First-principles data

## rhombohedral C3H12AlN (No. 160), under biaxial strain of +3.6% in the (11-20) plane
HSE06+D3 results
volume: 9.7 Å3/atom

## monoclinic FeMn3Pd3 (No. 8)
GGA-PBEsol results
remark: not the ground state
net spin moment: 2.14 Bohr magnetons per atom